DFT results

* Mn-Fe-Co-Pt compound MnFe2CoPt2 (P2/m): PBEsol magnetization M 1.96 Bohr magnetons per atom
* V3Ni20B6 (vanadium nickel boride) (Fm-3m): PBE magnetization M 0.00 Bohr magnetons per atom
* MnRh2O4 (manganese rhodium oxide) (Fd-3m), (001) plane strained biaxially by -2.4%: PBEsol magnetization M 0.00 Bohr magnetons per atom
* KBiCrO3 (Imm2): r2SCAN magnetization M 0.57 Bohr magnetons per atom